Simulation summary

MgCd5S6 (space group #157) by B3LYP (remark: doubtful: it includes the strain energy of another functional's geometry) → excess enthalpy over a mechanical mixture of P63mc CdS and P63mc MgS 0.770 meV per atom